Simulation summary

- Zr2Pt2AlSb (I-42d): r²SCAN hole mass (in the ab plane) 1.6 m_e, hole mass (along c) 4.3 m_e
- YBO$_2$Te (Cmc2$_1$): r²SCAN hole mass (along c) 0.26 m_e, hole mass (along a) 0.64 m_e
- C4H5CdN2O4P (P21/c): r²SCAN+rVV10 hole mass (at 16° from the normal to the bc plane) 1.8 m_e, hole mass (at 16° from c) 3.3 m_e, hole mass (along b) 4.6 m_e
- AlAgKF$_6$ (C2): r²SCAN hole mass (at 3° from a) 4.1 m_e, hole mass (along b) 16 m_e
- CoNi$_5$Br$_{12}$ (C2/m): r²SCAN+U+rVV10 hole mass (along a) 1.6 m_e, hole mass (along b) 1.6 m_e
- VTiCrO$_6$ (P4$_2$nm): r²SCAN+U hole mass (in the ab plane) 1.8 m_e, hole mass (along c) 4.5 m_e
- ZnH$_2$P$_2$O$_7$ (C2/c): r²SCAN hole mass (along b) 4.5 m_e, hole mass (at 13° from a) 6.6 m_e, hole mass (at 13° from the normal to the ab plane) 15 m_e
- BaSF (C2/m): r²SCAN hole mass (along b) 1.2 m_e, hole mass (at 7° from a) 19 m_e
- Bi$_2$Mn$_2$Ca (P-3m1): r²SCAN+rVV10 hole mass (in the ab plane) 0.29 m_e, hole mass (along c) 1.1 m_e
- ordered Ta$_{0.5}$Nb$_{0.5}$S$_2$ (Pm): r²SCAN+rVV10 hole mass (at 5° from a) 0.79 m_e, hole mass (along b) 2.0 m_e, hole mass (at 5° from the normal to the ab plane) 5.6 m_e
- HgCd2O2Cl2 (C2/m): r²SCAN hole mass (along b) 1.1 m_e, hole mass (at 2° from a) 2.2 m_e, hole mass (at 2° from the normal to the ab plane) 11 m_e
- PbTl$_2$Po$_2$ (R-3m): r²SCAN+rVV10 hole mass (in the ab plane) 0.11 m_e, hole mass (along c) 0.83 m_e